Benchmark for PrCo4B4 (P42/n)

Lattice constant a. In the lab it is 7.085 Å (298 K). Calculations give 7.083 Å with PBE.

Lattice constant c. Experiment gives 3.815 Å (298 K). Calculations give 3.793 Å with PBE.